[LDA on r2SCAN+rVV10 geometries] MFM capacitor at V = 0 (film: Pca21 Hf0.5Zr0.5O2 (111), both electrodes: Ru (0001)), 6 cation planes thick, ordered alloy, hcp Ru strained to fit the film, abrupt single-domain model, polarization counted from cubic fluorite, with Sc in place of all the outermost cations and 1/2 O removed for each outermost cation at its top interface, polarized away from the top interface (remark: not checked against measurements): shift of the top interface's electron barrier from the stoichiometric interface's = 0.33 eV
[RPBE on r2SCAN+rVV10 geometries] polar orthorhombic Hf0.5Zr0.5O2(111) thin film (space group Pca2_1) with iridium (111) top and bottom electrodes shorted together, 6 cation planes thick, ordered alloy, fcc Ir strained to fit the film, abrupt single-domain model, polarization counted from cubic fluorite, with 1/2 O added and 1/2 H added for each outermost cation at its top interface, polarized away from the top interface (remark: not checked against measurements): shift of the top interface's electron barrier from the stoichiometric interface's = 0.41 eV
[RPBE on r2SCAN+rVV10 geometries] MFM capacitor at V = 0 (film: Pca21 ZrO2 (001), both electrodes: W (110)), 8 cation planes thick, bcc W strained to fit the film, abrupt single-domain model, polarization counted from cubic fluorite, with 1/2 O added for each outermost cation at its top interface, polarized away from the top interface (remark: not checked against measurements): shift of the top interface's electron barrier from the stoichiometric interface's = -0.07 eV
[RPBE on r2SCAN+rVV10 geometries] a shorted capacitor of wurtzite Al0.67Sc0.33N (0001) between Mo(110) electrodes, 8 cation planes thick, ordered alloy with zigzag chains of the rarer cation, bcc Mo strained to fit the film, abrupt single-domain model, with Hf in place of all the outermost cations at its top interface, polarized toward the top interface (remark: not checked against measurements): shift of the top interface's electron barrier from the stoichiometric interface's = -0.42 eV
[r2SCAN+rVV10] shorted SrRuO3(001)/BaTiO3(001)/SrRuO3(001) MFM stack (tetragonal P4mm ferroelectric, RuO2 electrode termination), 17 cation planes thick, ending in BaO, cubic perovskite SrRuO3 strained to fit the film, abrupt single-domain model, with La in place of all the outermost cations at its top interface, polarized away from the top interface, reached by spontaneous reversal from the opposite polarity (remark: not checked against measurements; sensitive to spin; a band edge is near the Fermi level in r2SCAN+rVV10, so carriers may spill into the film; sensitive to spin in the reference capacitor): shift of the top interface's electron barrier from the stoichiometric interface's (with the stoichiometric capacitor polarized the opposite way) = 0.06 eV
[r2SCAN+rVV10] a shorted capacitor of polar (Pca21) Hf0.5Zr0.5O2 (001) between Si-ended CoSi2(001) electrodes, 8 cation planes thick, ordered alloy, fluorite-type CoSi2 strained to fit the film, abrupt single-domain model, polarization counted from cubic fluorite, with 1/2 N added for each outermost cation at its top interface, polarized toward the top interface (remark: not checked against measurements; the electrode is strained by up to 5.1%): shift of the top interface's electron barrier from the stoichiometric interface's = -0.52 eV
[TASK on r2SCAN+rVV10 geometries] polar Pca2_1 Hf0.5Zr0.5O2(001) slab between the Ti faces of two TiN(111) electrodes shorted together, 8 cation planes thick, ordered alloy, rock-salt TiN strained to fit the film, abrupt single-domain model, polarization counted from cubic fluorite, with 1 O removed for each outermost cation at its top interface, polarized toward the top interface (remark: not checked against measurements; a band edge is near the Fermi level in r2SCAN+rVV10, so carriers may spill into the film; electrons in the film probably pin an interface's barrier; the reference film became distorted at an interface): shift of the top interface's electron barrier from the stoichiometric interface's = -0.55 eV
[TASK on r2SCAN+rVV10 geometries] polar Pca2_1 Hf0.5Zr0.5O2(001) slab between the Ta faces of two TaN(111) electrodes shorted together, 8 cation planes thick, ordered alloy, rock-salt TaN strained to fit the film, abrupt single-domain model, polarization counted from cubic fluorite, with 1/2 H added for each outermost cation at its top interface, polarized toward the top interface (remark: not checked against measurements; an electrode reconstructed; an electrode reconstructed in the reference capacitor): shift of the top interface's electron barrier from the stoichiometric interface's = -1.14 eV
[LDA on r2SCAN+rVV10 geometries] a shorted capacitor of tetragonal (P4mm) BaTiO3 (001) between Pt(001) electrodes, 17 cation planes thick, ending in TiO2, fcc Pt strained to fit the film, abrupt single-domain model, with Sn in place of all the outermost cations at its top interface, polarized toward the top interface, reached by spontaneous reversal from the opposite polarity (remark: not checked against measurements; carriers spilled into the film in r2SCAN+rVV10, so barriers and fields reflect a pinned band edge, not the interface in the reference capacitor): shift of the top interface's electron barrier from the stoichiometric interface's (with the stoichiometric capacitor polarized the opposite way) = 1.05 eV
[TASK on r2SCAN+rVV10 geometries] wurtzite AlN(0001) capacitor with short-circuited Pt(111) electrodes, 8 cation planes thick, fcc Pt strained to fit the film, abrupt single-domain model, with 1/3 H added for each outermost cation at its top interface, polarized toward the top interface (remark: not checked against measurements; an electrode reconstructed; an electrode reconstructed in the reference capacitor): shift of the top interface's electron barrier from the stoichiometric interface's = -0.11 eV